compound	symmetry	case	theory	N(E) within ~0.4 eV of E_F [states/eV per atom]	DOS spin polarization near E_F [%]	net spin magnetic moment per cell [μ_B]	highest spin moment of any atom [μ_B]
Fe3Al	Fm-3m	Sc substituting for Fe (next to 4 Al and 4 Fe), 1 in 24	DFT (LDA)	1.136	-9.00	40.26	2.195